DFT results

formula & space group & case & method & remark & result \\
\hline
Sc$_3$ZrPt$_2$ & P4/mmm, #123 & - & GGA-PBEsol & - & E$_{form}$ -0.8 eV/atom \\
Li$_3$MoO$_3$H$_3$ & R3, #146 & - & PET-OMAD-S (machine-learned potential) & - & volume 10 Å³/atom \\
Ru$_4$Co$_2$PdNi & Amm2, #38 & - & r2SCAN+rVV10 & doubtful: it includes the strain energy of another functional's geometry & E$_{form}$ 0.2 eV/atom \\
Hf$_2$GaC & R3m, #160 & at 4 GPa & r2SCAN+SOC & - & computed VBM–CBM gap 0.0 eV \\